{"formula": "cubic MgNbCo2", "sg": "Fm-3m", "xc": "MACE-MPA-0 (machine-learned potential)", "bulk modulus [GPa]": 159}
{"formula": "monoclinic Cu2AlGaO4", "sg": "P2/m", "case": "m/n superlattice, m = 1, n = 1", "xc": "PBEsol", "bulk modulus [GPa]": 175}
{"formula": "monoclinic Pd3AuIn", "sg": "C2/c", "xc": "MACE-MPA-0 (machine-learned potential)", "bulk modulus [GPa]": 132}
{"formula": "orthorhombic PdAg4", "sg": "Immm", "xc": "EAM (force field)", "bulk modulus [GPa]": 108}
{"formula": "BaSrO2", "sg": "P-3m1", "case": "2 + 2 superlattice", "xc": "PBEsol", "bulk modulus [GPa]": 82}
{"formula": "monoclinic Si4N4SO", "sg": "Cm", "xc": "SevenNet-l3i5 (machine-learned potential)", "bulk modulus [GPa]": 135}
{"formula": "monoclinic Ag2InGaO4", "sg": "P2/m", "case": "m/n superlattice, m = 1, n = 1", "xc": "SevenNet-l3i5 (machine-learned potential)", "bulk modulus [GPa]": 118}
{"formula": "orthorhombic MgCdAt4", "sg": "P2221", "case": "m/n superlattice, m = 2, n = 2", "xc": "PET-MAD-S 1.6 (machine-learned potential)", "remark": "doubtful: it relaxed to a cell whose proportions differ from the given one's by over 8%", "bulk modulus [GPa]": 10}
{"formula": "Heusler FeCo2Ge", "sg": "Fm-3m", "xc": "r2SCAN", "bulk modulus [GPa]": 211}
{"formula": "orthorhombic CoNiInSb", "sg": "Pmn21", "xc": "PET-OMat-S (machine-learned potential)", "bulk modulus [GPa]": 112}
{"formula": "MgPt2In", "sg": "P4/mmm", "xc": "MACE-MPA-0 (machine-learned potential)", "bulk modulus [GPa]": 133}
{"formula": "tetragonal La2Rh4Si4ON", "sg": "P4/mmm", "case": "m/n superlattice, m = 1, n = 1", "xc": "SevenNet-l3i5 (machine-learned potential)", "bulk modulus [GPa]": 168}
{"formula": "CsRbCd2Sb2", "sg": "P4mm", "xc": "optB88-vdW", "bulk modulus [GPa]": 21}
{"formula": "tetragonal Mg2Cd2CoCu3", "sg": "P4mm", "case": "m/n superlattice, m = 1, n = 1", "xc": "PET-OMat-S (machine-learned potential)", "bulk modulus [GPa]": 81}
{"formula": "tetragonal In2Ga2PN2Sb", "sg": "P-4", "case": "m/n superlattice, m = 2, n = 2", "xc": "MACE-MPA-0 (machine-learned potential)", "bulk modulus [GPa]": 71}
{"formula": "orthorhombic Hf2Zr2FeCoNi2", "sg": "Amm2", "case": "m/n superlattice, m = 1, n = 1", "xc": "SevenNet-0 (machine-learned potential)", "bulk modulus [GPa]": 142}